DFT results

Q: What does harmonic transition-state theory on r2SCAN+rVV10//rev-vdW-DF2 give for the reaction MoO2(acac)2* → MoO2(CH3C(O)CC(CH3)O)(acac)* + H* on Mo(110) precovered with 4.6 NH per nm² (1.75 nm² cell, acac: acetylacetonate) (remark: the same calculation in rev-vdW-DF2 missed its lab check on clean surfaces' barriers; may be too fast, as any rise to the separated fragments isn't counted)?
A: The log10 of the forward rate constant in s⁻¹ (200 °C) is 7.3, the log10 of the forward rate constant in s⁻¹ (300 °C) is 8.3, the log10 of the forward rate constant in s⁻¹ (400 °C) is 9.1 and the log10 of the reaction probability per collision from the gas (300 °C, if the layer doesn't block it) is 0.0.

Q: What does harmonic transition-state theory on optB88-vdW//rev-vdW-DF2 give for the Ru(acac)2(CO)2* → Ru(acac)(CO)2* + acac* step on Ru(0001) with 3.8 NH per 100 Å² preadsorbed (1.59 nm² cell, acac: acetylacetonate) (remark: the same calculation in rev-vdW-DF2 missed its lab check on clean surfaces' barriers; DFT didn't follow the whole path; may be too fast, as any rise to the separated fragments isn't counted)?
A: The log10 of the forward rate constant in s⁻¹ (200 °C) is 5.7, the log10 of the forward rate constant in s⁻¹ (300 °C) is 7.1 and the log10 of the forward rate constant in s⁻¹ (400 °C) is 8.0.

Q: What does harmonic transition-state theory on r2SCAN+rVV10//rev-vdW-DF2 give for the dissociation of adsorbed Ir(CH2CHCH2)3 into adsorbed Ir(CH2CHCH2)2(CH2CHCH) and H on CO-precovered Ir(111) (5.6 CO per nm²) (1.61 nm² of surface per periodic cell) (remark: the same calculation in rev-vdW-DF2 missed its lab check on clean surfaces' barriers; the barrier may be too high, as the path starts above the reactants' lowest state; may be too fast, as any rise to the separated fragments isn't counted)?
A: The log10 of the forward rate constant in s⁻¹ (200 °C) is 7.0, the log10 of the forward rate constant in s⁻¹ (300 °C) is 8.0 and the log10 of the forward rate constant in s⁻¹ (400 °C) is 8.8.

Task: estimate the harmonic transition-state theory on RPBE//rev-vdW-DF2 result for the reaction Rh(acac)(cod)* + H* → Rh(cod)* + Hacac* on Rh(211) (Hacac: acetylacetone (enol), acac: acetylacetonate, cod: 1,5-cyclooctadiene) (remark: a lower path, on which other bonds change too, may exist; the barrier may be far too high, as the path may not begin at the reactant's lowest pose; only an estimate, as no saddle converged).
Answer: log10 of the forward rate constant in s⁻¹ (200 °C, per site at unit coverages) 6.4, log10 of the forward rate constant in s⁻¹ (300 °C, per site at unit coverages) 7.8, log10 of the forward rate constant in s⁻¹ (400 °C, per site at unit coverages) 8.7 and log10 of the backward rate constant in s⁻¹ (300 °C, per site at unit coverages) -0.8